A C atom (in C5H13AlO; bonded to 3 H and Al; one of 2 alike) of reacted AlMe2(OiPr) (inserted into a surface Si-O bond) on dehydrated amorphous SiO2 surface exposing strained silicon atoms and bearing 1.4 free OH groups per square nanometer (surface coverage 0.69 nm⁻²) was studied in r2SCAN ΔSCF on r2SCAN+rVV10 geometries (remark: its lab check passed, but had no case like this; one small patch, and a learned potential made the glass; the surface is metastable, as it has a lower form; other products may be lower), where its core-level C 1s binding energy (from the vacuum level of the adsorbate-free surface, calibrated to one measured line) equals 288.99 eV.

Within HSE06 ΔSCF on r2SCAN+rVV10 geometries, a C atom (in CH3; bonded to 3 H, and to Si of the surface) of reacted BMe3 (split into C2H6B (on Si) and CH3 (on Si)) on p(2×2) asymmetric-dimer reconstruction of clean Si(100) (surface coverage 0.85 nm⁻²) (remark: its lab check passed, but had no case like this; other products may be lower) is found to have a core-level C 1s binding energy (from the vacuum level of the adsorbate-free surface, calibrated to one measured line) of 288.88 eV.

Within PBEsol ΔSCF on r2SCAN+rVV10 geometries, a C atom (in C3H5O; bonded to O and C, and to O of the surface) of reacted EtCOOH (split into C3H5O (on Ir and O) and OH (on Ir)) on p(2×2)-O/Ir(111) (0.25 ML, fcc hollow) (surface coverage 0.98 nm⁻²) (remark: its lab check passed, but had no case like this; other products may be lower) is found to have a core-level C 1s binding energy (from the Fermi level, calibrated to one measured line) of 286.89 eV.

A C atom (bonded to H, 2 C and Mo, and to Mo of the surface; C-C 1.44 to 1.48 Å, C-Mo 2.40 Å, C-surface Mo 2.55 Å; one of 2 alike) of intact adsorbed Mo(C6H6)2 on uncovered (110) face of molybdenum (surface coverage 0.89 nm⁻²) was studied in r2SCAN ΔSCF on r2SCAN+rVV10 geometries (remark: its lab check passed, but had no case like this; partly dissociated, with a bond stretched by over 18%; at best metastable, as a reacted form is lower), where its core-level C 1s binding energy (from the Fermi level, calibrated to one measured line) equals 284.44 eV.

Within r2SCAN ΔSCF on r2SCAN+rVV10 geometries, a C atom (in C14H17Ru; bonded to 3 H and C) of the adsorbed product of the step Ru(EtCp)2 → C14H17Ru* + H* (Ru(EtCp)2 dissociates at a C-H bond of an ethyl's CH3) on Ru(0001), with a quarter layer of O in hcp hollows (2×2) (coverage 0.99 per nm²) (remark: its lab check passed, but had no case like this; the product may have lower forms) is found to have a core-level C 1s binding energy (from the Fermi level, calibrated to one measured line) of 284.39 eV.

A C atom (bonded to 3 H and Al; one of 3 alike) of gaseous trimethylaluminium (AlMe3) (in the isolated-molecule limit) was studied in RPBE ΔSCF on r2SCAN+rVV10 geometries (remark: its lab check passed, but lacked some of these elements), where its core-level C 1s binding energy (from the vacuum level, calibrated to one measured line) equals 289.44 eV and its core-level C 1s binding-energy shift (relative to C bonded to 4 H in gaseous CH4) equals -1.40 eV.

A C atom (in C8H10O2Ru; bonded to 3 H and C; 5.6 Å above the adsorbate-free surface's top heavy atom) of the adsorbed product of the step Ru(dmbd)(CO)3 → Ru(dmbd)(CO)2* + CO* (dmbd = 2,3-dimethylbutadiene) on bare TiN(100) (coverage 0.86 per nm²) was studied in PBEsol ΔSCF on r2SCAN+rVV10 geometries (remark: its lab check passed, but had no case like this; the product may have lower forms; the hole is probably overscreened in this small cell; a charge-transfer final state, so the main line may lie higher), where its core-level C 1s binding energy (from the Fermi level, calibrated to one measured line) equals 285.51 eV.

Within r2SCAN ΔSCF on r2SCAN+rVV10 geometries, a C atom (in C2H3O2; bonded to 2 O and C) of reacted acetic acid (split into C2H3O2 (on Hf) and H (on O)) on HfO2(-111) (monoclinic, hydroxylated, 2.3 terminal OH + 2.3 bridging OH + 2.3 H2O per nm²) (surface coverage 0.76 nm⁻²) (remark: its lab check passed, but had no case like this; other products may be lower; less sure, as electrons probably drifted into a level that the hole pulls down) is found to have a core-level C 1s binding energy (from the vacuum level of the adsorbate-free surface, calibrated to one measured line) of 293.54 eV.